DFT results

crystal	symmetry	case	functional	remark	Em in the (001) plane [eV]	upper bound on the migration barrier for three-dimensional diffusion [eV]	highest saddle-point energy for solute jumps, relative to the most stable solute–vacancy pair [eV]
WC	P-6m2	Be migration by the vacancy mechanism, on W's site, paired with a vacancy of W	optB86b-vdW on r²SCAN geometries	not checked against measurements; activation energies built on it missed their lab check	3.41	4.10	0.63